Formula & Space group & Theory & Result \\
\hline
K2InVCl6 & P-1 & DFT-HSE06 & computed smallest direct band-gap energy E_g,dir 1.73 eV \\
MnTiY2Si2 & P-4m2, no. 115 & DFT-r2SCAN & average imaginary part of the interband relative permittivity (800–2500 nm) 22 \\
Ca2NiAu3Ga4 & P-4m2 & DFT-r2SCAN & bulk modulus B_0 87 GPa \\
Li8PoO6 & R-3 & r2SCAN + spin-orbit coupling & VB spin splitting 0.00 meV; coefficient α of the SOC-induced valence-band spin splitting 0.00 eV Å; energy separation of the spin-split conduction bands 0.00 meV; conduction-band spin-splitting coefficient α 0.00 eV Å \\